Simulation summary

a 5-atom Co cluster on Rh(111) (lowest form found, unreacted with the surface) was studied in RPBE (remark: the same calculation in r2SCAN+rVV10 missed its lab check; the program warned about an electronic state), where its energy required to detach a single atom from the cluster onto the bare surface as an isolated adatom equals 0.85 eV.

Within rev-vdW-DF2, a 4-atom Mo cluster on hydroxylated monoclinic HfO2(-111), with 2.3 terminal OH and 2.3 bridging OH per nm² (lowest form found, unreacted with the surface) (remark: the same calculation in r2SCAN+rVV10 missed its lab check; may include a change of the surface itself; rests on an intact structure that is metastable against reacting with the surface) is found to have an energy required to detach a single atom from the cluster onto the bare surface as an isolated adatom of 3.37 eV.

Within r2SCAN+rVV10, Al5/Ru(0001) (minimum-energy configuration found, non-reacted with the surface) (remark: this method missed its lab check; a larger cell may hold a lower, longer shape; the program warned about an electronic state) is found to have an energy required to detach a single atom from the cluster onto the bare surface as an isolated adatom of 0.38 eV.

a 4-atom W cluster on TiN(111), with a full layer of O in the places of the next N (lowest form found, unreacted with the surface) was studied in r2SCAN+rVV10 (remark: this method missed its lab check; rests on an intact structure that is metastable against reacting with the surface; an idealized termination), where its energy required to detach a single atom from the cluster onto the bare surface as an isolated adatom equals 2.30 eV and its splitting energy into 2-atom + 2-atom adsorbed clusters equals 3.49 eV.

In_5 on the (101) face of α-cristobalite SiO2, single silanol number 4.9 OH/nm² (minimum-energy configuration found, non-reacted with the surface) was studied in PBEsol (remark: the same calculation in r2SCAN+rVV10 missed its lab check; a larger cell may hold a lower, longer shape), where its energy required to detach a single atom from the cluster onto the bare surface as an isolated adatom equals 1.51 eV.

Within rev-vdW-DF2, Ru_3 cluster on monolayer WSe2 (minimum-energy configuration found, non-reacted with the surface) (remark: the same calculation in r2SCAN+rVV10 missed its lab check; rests on an intact structure that is metastable against reacting with the surface) is found to have an energy required to detach a single atom from the cluster onto the bare surface as an isolated adatom of 2.40 eV.

Within r2SCAN+rVV10, Rh5/Ir(111) (minimum-energy configuration found, non-reacted with the surface) (remark: this method missed its lab check; a larger cell may hold a lower, longer shape; its magnetic state differs between methods) is found to have an energy required to detach a single atom from the cluster onto the bare surface as an isolated adatom of 0.96 eV.

Within PBEsol, a 3-atom Mo cluster on the bare RuO2(110) surface (minimum-energy configuration found, non-reacted with the surface) (remark: the same calculation in r2SCAN+rVV10 missed its lab check; includes a change of the slab's own moment; a much lower form may have been missed; rests on an intact structure that is metastable against reacting with the surface; the slab's magnetism may be an artefact) is found to have an energy required to detach a single atom from the cluster onto the bare surface as an isolated adatom of 2.50 eV.

Within PBEsol, Cu_5 on Ge(100)-(2×1) fully terminated by H at one H per dimer atom (minimum-energy configuration found, non-reacted with the surface) (remark: the same calculation in r2SCAN+rVV10 missed its lab check; an atom lies within the surface; may include a change of the surface itself; includes the cost of raising sunken adatoms to the surface; rests on an intact structure that is metastable against reacting with the surface) is found to have an energy required to detach a single atom from the cluster onto the bare surface as an isolated adatom of 0.94 eV.

Fe_6 cluster on monolayer MoS2 (minimum-energy configuration found, non-reacted with the surface) was studied in PBEsol (remark: the same calculation in r2SCAN+rVV10 missed its lab check; rests on an intact structure that is metastable against reacting with the surface), where its energy required to detach a single atom from the cluster onto the bare surface as an isolated adatom equals 1.27 eV, its splitting energy into 4-atom + 2-atom adsorbed clusters equals 1.74 eV and its splitting energy into 3-atom + 3-atom adsorbed clusters equals 2.66 eV.

Within r2SCAN+rVV10, a 5-atom Mg cluster on bare cubic TaN(100), distorted (lowest form found, unreacted with the surface) (remark: this method missed its lab check; a larger cell may hold a lower, longer shape; the program warned about an electronic state; the slab's magnetism may be an artefact; a soft, vacancy-free slab, unlike the real crystal) is found to have an energy required to detach a single atom from the cluster onto the bare surface as an isolated adatom of 0.58 eV.

Au_4 on hydroxylated α-Al2O3(0001) (15.3 bridging OH nm⁻²) (minimum-energy configuration found, non-reacted with the surface) was studied in r2SCAN+rVV10 (remark: this method missed its lab check; may include a change of the surface itself), where its energy required to detach a single atom from the cluster onto the bare surface as an isolated adatom equals 2.28 eV.

Within RPBE, Au5/W(110) (minimum-energy configuration found, non-reacted with the surface) (remark: the same calculation in r2SCAN+rVV10 missed its lab check; a larger cell may hold a lower, longer shape) is found to have an energy required to detach a single atom from the cluster onto the bare surface as an isolated adatom of -0.19 eV.

Within rev-vdW-DF2, Mo_5 cluster on monolayer MoSe2 (minimum-energy configuration found, non-reacted with the surface) (remark: the same calculation in r2SCAN+rVV10 missed its lab check; rests on an intact structure that is metastable against reacting with the surface) is found to have an energy required to detach a single atom from the cluster onto the bare surface as an isolated adatom of 3.78 eV and a splitting energy into 3-atom + 2-atom adsorbed clusters of 4.13 eV.

Within RPBE, Ta3/Al(111) (minimum-energy configuration found, non-reacted with the surface) (remark: the same calculation in r2SCAN+rVV10 missed its lab check; includes a reaction with the surface) is found to have an energy required to detach a single atom from the cluster onto the bare surface as an isolated adatom of 2.48 eV.

Cu6/Ti(0001) (minimum-energy configuration found, non-reacted with the surface) was studied in r2SCAN+rVV10 (remark: this method missed its lab check; a larger cell may hold a lower, longer shape; the slab's magnetism may be an artefact), where its energy required to detach a single atom from the cluster onto the bare surface as an isolated adatom equals 0.64 eV.

Within PBEsol, Ir4/Cu(100) (minimum-energy configuration found, non-reacted with the surface) (remark: the same calculation in r2SCAN+rVV10 missed its lab check; a larger cell may hold a lower, longer shape; rests on an intact structure that is metastable against reacting with the surface) is found to have an energy required to detach a single atom from the cluster onto the bare surface as an isolated adatom of 1.47 eV.

Bi_6 on graphene (minimum-energy configuration found, non-reacted with the surface) was studied in r2SCAN+rVV10 (remark: this method missed its lab check; the program warned about an electronic state), where its energy required to detach a single atom from the cluster onto the bare surface as an isolated adatom equals 2.34 eV.

a 5-atom ruthenium nucleus on clean WC(0001) (W-terminated) (minimum-energy configuration found, non-reacted with the surface) was studied in r2SCAN+rVV10 (remark: this method missed its lab check; a larger cell may hold a lower, longer shape), where its energy required to detach a single atom from the cluster onto the bare surface as an isolated adatom equals 0.77 eV.

4-atom Cu cluster on clean Si(100), p(2×2) asymmetric-dimer reconstruction (minimum-energy configuration found, non-reacted with the surface) was studied in PBEsol (remark: the same calculation in r2SCAN+rVV10 missed its lab check; may include a change of the surface itself; an atom lies within the surface), where its energy required to detach a single atom from the cluster onto the bare surface as an isolated adatom equals 0.30 eV.

Mo_4 cluster on clean Si-Co-Si-trilayer-terminated CoSi2(111) (minimum-energy configuration found, non-reacted with the surface) was studied in r2SCAN+rVV10 (remark: this method missed its lab check; a much lower form may have been missed; rests on an intact structure that is metastable against reacting with the surface; the flat form isn't level), where its energy required to detach a single atom from the cluster onto the bare surface as an isolated adatom equals 0.86 eV.

the Al_n cluster (n = 6) on a 4H-SiC(0001) slab with all top Si atoms singly H-terminated (minimum-energy configuration found, non-reacted with the surface) was studied in rev-vdW-DF2 (remark: the same calculation in r2SCAN+rVV10 missed its lab check; a larger cell may hold a lower, longer shape; rests on an intact structure that is metastable against reacting with the surface), where its energy required to detach a single atom from the cluster onto the bare surface as an isolated adatom equals 2.57 eV.

a 3-atom tungsten cluster on the bare (0001) face of β-Si3N4 (minimum-energy configuration found, non-reacted with the surface) was studied in PBEsol (remark: the same calculation in r2SCAN+rVV10 missed its lab check; an atom lies within the surface; rests on an intact structure that is metastable against reacting with the surface; the surface is metastable, as it has a lower form), where its energy required to detach a single atom from the cluster onto the bare surface as an isolated adatom equals 0.02 eV.

W_4 on clean α-MoO3(010) (minimum-energy configuration found, non-reacted with the surface) was studied in r2SCAN+rVV10 (remark: this method missed its lab check; an atom lies within the surface; may include a change of the surface itself; a larger cell may hold a lower, longer shape; rests on an intact structure that is metastable against reacting with the surface), where its energy required to detach a single atom from the cluster onto the bare surface as an isolated adatom equals -0.02 eV.